Simulation summary

According to DFT-r2SCAN, Sm2Rh2CdH2 [P4/mbm] has a formation energy from the elements of -0.64 eV/atom.